1. orthorhombic TiNbMo$_4$ (Cmmm): DFT (r2SCAN) field gradient Vzz (Ti) 0.58 ×10²¹ V/m², field gradient's asymmetry (Ti) 0.67, quadrupole coupling size (Ti) 3.47 MHz, highest NQR line (Ti) 0.709 MHz, field gradient Vzz (Nb) -0.53 ×10²¹ V/m², field gradient's asymmetry (Nb) 0.72
2. monoclinic Na$_3$Ba$_2$NpO$_6$ (C2/m): r2SCAN+U field gradient Vzz (Ba) 14.6 ×10²¹ V/m², field gradient's asymmetry (Ba) 0.60, quadrupole coupling size (Ba) 83.0 MHz, highest NQR line (Ba) 43.9 MHz